Simulation summary

When the (110) surface of Au4CuGa2 [Pbam] (10.9 Å film) is calculated with r2SCAN meta-GGA, the surface energy per unit area is 0.8 J m⁻².
When a neutral Ni vacancy in ScNi4Zn [F-43m] (24-atom cell, from the pure elements) is calculated with MACE-MPA-0 (machine-learned potential), the E_form is 1.4 eV.
We ran HSE06 hybrid DFT on In2BSb3 [I-4m2, #119] and found that its density of states within about 0.4 eV of the Fermi energy is 0.057 states/eV per atom.
We ran GGA-PBEsol on Y2Fe3Al intermetallic [P63/mmc, #194] and found that its mean atomic volume is 16 Å3/atom.
When a neutral bromine-site vacancy (site 2 of 2) in K4HClBr2 [P2/m, #10] (vs. pure elements, 32 atoms/cell) is calculated with MACE-MPA-0+D3(BJ) (machine-learned potential), the E_form is 4.7 eV.
When S substituting for Te in AuCu2GeTe4 [I-42m] (1 in 16) is calculated with HSE06 hybrid DFT, the density of states within about 0.4 eV of the Fermi energy is 0.376 states/eV per atom.
When Ga substituting for Si in β-ZrSi [Cmcm] (1 in 12) is calculated with optB88-vdW (remark: doubtful: it includes the strain energy of another functional's geometry), the energy of substitution is 0.2 eV.
When ordered Sr2.5Ca0.5Sn5 [Amm2, #38] is calculated with r2SCAN meta-GGA, the density of states within about 0.4 eV of the Fermi energy is 0.378 states/eV per atom, the modulus of rigidity (Hill average) is 21.03 GPa, the VRH Young's modulus is 52.91 GPa, the ΔE_mix vs. Cmcm Sr3Sn5 and Cmcm Ca3Sn5 is 0.784 meV/atom, the Poisson's ratio (Hill) is 0.258 and the longitudinal sound speed in the polycrystalline material is 3.407 km s⁻¹.